Computed values

ZrHSe (P6̄m2)
functional: r²SCAN+rVV10
ratio of the second-largest to the largest principal plasma energy: 0.89

AgScO (P4/nmm)
functional: r2SCAN
net spin moment: 0.0 μ_B/atom

CuScSe₂ (P3m1)
functional: r2SCAN
atomic volume: 21 A^3/atom

Sc4Pt3 (P4/mmm)
functional: r²SCAN, for the best-conducting or the mean polarisation
first plasmon energy E_p (best-conducting or mean polarisation): 11.91 eV